First-principles data

compound & space group & case & functional & remark & result \\
\hline
InNTi$_2$ & P6$_3$/mmc & (0001) surface plane & RPBE & - & E$_a$(H$_2$(g) dissociative adsorption, RPBE) 0.20 eV; transition-state energy E$_{TS}$ for dissociative adsorption of H$_2$ with the RPBE functional 0.20 eV; dissociative chemisorption energy of H$_2$ with fragments on neighbouring sites at the RPBE level -2.44 eV \\
Ga$_2$Ni$_4$O$_{17}$Sr$_6$ & P-1 & - & r²SCAN+U & - & ΔH$_f$ -2.1 eV per atom \\
F–Si–O–Si(NH)–H dimer structure & - & - & r²SCAN ΔSCF with a full core hole & - & O 1s chemical shift -0.55 eV; Si 2p binding energy shift of the right atom 1.37 eV \\
BiHZr & P4/nmm & - & r²SCAN+rVV10 & - & V/N 18 A^3/atom \\
Ca2NdMg4Ge4 & C2/m & (10-1) surface & DFT-r2SCAN & - & surface energy γ 0.7 J m⁻² \\
Ac$_2$O$_7$Sn$_2$ & Fd-3m & - & an optimally tuned hybrid with spin-orbit coupling & - & calculated energy gap 4.4 eV \\
microporous SiO$_2$ (IZA code ATO) at 295 K under a pressure of 8 bar & - & adsorption from 10% CF$_4$ in N$_2$, desorption down to 0.02 bar & PBE-D4 & - & cyclic adsorption capacity 0.521 mmol/g; share released 57.6 % \\
BeOs$_2$ & I4/mcm & - & DFT-PBE & - & net spin moment 0.0 μB/atom \\
GeO2, doped with 10^18 cm⁻³ Al, grown at 700 °C with anion share 1 and 10^0 bar of hydrogen, annealed at 700 °C & - & - & HSE with 33% exact exchange & hydrogen from H2 or its compound with the anion, whichever gives it the lower chemical potential & acceptor energy level 0.692 eV \\
P$_2$Pt & Pnnm & - & DFT-r2SCAN & - & net spin moment 0.0 μB/atom \\
H$_2$O$_6$P$_2$Ti & P-3 & - & r²SCAN+rVV10 & - & V/N 11 A^3/atom \\
Cu: the Cu(111) surface with 2 C and 3 O added, structure 8f0069 & - & - & PBEsol & - & energy relative to the initial configuration -0.64 eV \\